r2SCAN meta-GGA predicts that Al2SiSe in I-42d (gap: own, wavelength: 589, thickness: 500) has a theoretical height of the onset of absorption above the band gap of 0.69 eV, a theoretical Kane energy of the transition across the least direct gap of 0.07 eV, a refractive index at 589 nm of 3.28 and a birefringence at 589 nm of 0.088.
r2SCAN meta-GGA predicts that the (100) surface of NiGa5 in I4/mcm (no spin) has a surface energy of 0.9 J/m2.
Boltzmann equation in PET-MAD, on a structure that the potential relaxed and DFT didn't predicts that Y2GaSe in No. 63 (temperature: 300, grain: 20) has a mean width of the phonons, as a share of their frequency, at 300 K by the Boltzmann equation in a learned potential of 0.70 %, a share of the lattice thermal conductivity that is tunnelling between modes at 300 K by the Boltzmann equation in a learned potential of 2.26 %, a share of the heat-carrying phonons' scattering that is by four-phonon collisions at 300 K by the Boltzmann equation in a learned potential of 17.0 % and a free path beyond which half of the heat is carried at 300 K by the Boltzmann equation in a learned potential of 22.7 nm.
Boltzmann equation in r2SCAN+rVV10 gives Ag2MgSiTe4 in I-42m a share of the lattice thermal conductivity that is tunnelling between modes at 300 K by the Boltzmann equation in r2SCAN of 10.00 %, a ratio of the best direction's lattice thermal conductivity to the worst's at 300 K by the Boltzmann equation in r2SCAN of 1.53, a lattice thermal conductivity in its worst direction at 300 K by the Boltzmann equation in r2SCAN of 0.73 W/(m K), a mean width of the phonons, as a share of their frequency, at 300 K by the Boltzmann equation in r2SCAN of 4.30 % and a mean lattice thermal conductivity at 300 K by the Boltzmann equation in r2SCAN of 0.98 W/(m K).
r2SCAN meta-GGA predicts that V3Mo5 in No. 123 has a density of 8.97 g/cm³, an energy above competing phases of 3 meV/atom, a cohesive energy of 5.38 eV/atom and a states at Fermi level of 0.54 per eV per atom.
r2SCAN+rVV10 gives Na2Zr(OH)6 in No. 146 a static permittivity of 19.
r2SCAN meta-GGA predicts that SrPtGe in Pnma has a volume of 22 Å³/atom.
r2SCAN+U predicts that Na3Cu2FeO6 (11-2) in No. 12 has a surface energy of 0.7 J/m2.
r2SCAN meta-GGA gives ScGa in No. 221 a net moment of 0.0 μB/atom.
r2SCAN meta-GGA predicts that TlZn3GaO6 (11-20) in No. 160 has an ionization energy of 5.9 eV.
r2SCAN+rVV10 gives NdScSi in No. 139 a volume of 24 Å³/atom.
r2SCAN meta-GGA gives Bi2O3 in Pccn a theoretical Kane energy of the transition across the least direct gap of 0.00 eV.